DFT results

formula; symmetry; functional; optical anisotropy Δn; index of refraction (n)
AlAsO3; Pnma; PBE0, of the electrons alone, at long wavelengths; 0.137; 2.104
Ga4GeSb2Te; I-42m, tetragonal; r2SCAN, of the electrons alone, at long wavelengths; 0.026; 3.852
La3AgO6; P2/m, monoclinic; r2SCANh, of the electrons alone, at long wavelengths; 0.351; 2.202
RbLaO2; R-3m, rhombohedral; r2SCANh, of the electrons alone, at long wavelengths; 0.140; 1.846
YAgS2; R3m; HSE06+D3, of the electrons alone, at long wavelengths; 0.052; 2.429
Li2TiN2; P-3m1, trigonal; r2SCAN, of the electrons alone, at long wavelengths; 0.867; 2.971
Ba2Nb2TeO10; Pbca; r2SCANh, of the electrons alone, at long wavelengths; 0.115; 1.914
LiNbO2; P63/mmc, hexagonal; r2SCAN, of the electrons alone, at long wavelengths; 1.344; 2.874